DFT results

When Ga3AlN4 (P3m1) (+1.6% uniaxial strain along [0001]) is calculated with GLLB-SC, the hole conductivity effective mass (directional harmonic mean) is 0.670 m_0.
We ran r2SCAN+D3(BJ) on PbH3F (Pnma) and found that its hole conductivity effective mass (directional harmonic mean) is 1.260 m_0.
When ordered In$_{0.2}$Al$_{0.8}$Sb$_{0.4}$As$_{0.6}$ (No. 119) is calculated with PBEsol, the hole conductivity effective mass (directional harmonic mean) is 0.155 m_0, the G$_{H}$ is 32.09 GPa, the VRH Young's modulus is 81.81 GPa, the elastic modulus C$_{11}$ is 110.0 GPa and the elastic modulus C$_{12}$ is 25.89 GPa.
We ran mBJ on ordered Na$_{0.8}$K$_{0.2}$I (No. 166) (on the lattice of Na4AgI5) and found that its hole conductivity effective mass (directional harmonic mean) is 1.440 m_0.
When SrCa2In2As4 (P1) (P1 order) is calculated with PBEsol (remark: doubtful: the gap is so narrow that the bands may be inverted), the hole conductivity effective mass (directional harmonic mean) is 0.186 m_0.
We ran r2SCAN on In2MoWN6 (R3) and found that its hole conductivity effective mass (directional harmonic mean) is 0.923 m_0 and its median ħω of optical transitions is 4.112 eV.
We ran vdW-DF-C09 on MgCd$_{2}$Zn$_{3}$Te$_{6}$ (No. 8) and found that its hole conductivity effective mass (directional harmonic mean) is 0.215 m_0.
When γ-Ge$_{3}$N$_{4}$ is calculated with mBJ (remark: doubtful), the hole conductivity effective mass (directional harmonic mean) is 1.001 m_0.